DFT results

Q: What does r2SCAN give for IrO$_{5}$P (space group C2/c, #15) (remark: may be too low, without LO-TO splitting)?
A: The highest phonon frequency is 1052 cm-1.

Task: estimate the r2SCAN result for Ca$_{4}$OCl$_{6}$ (space group P6$_{3}$mc, #186).
Answer: highest phonon frequency 476 cm-1, highest longitudinal phonon frequency at gamma 476 cm-1, mean phonon frequency 184 cm-1, Debye temperature of the mean phonon frequency 353 K, widest phonon gap 90 cm-1 and zero point energy 34.2 meV/atom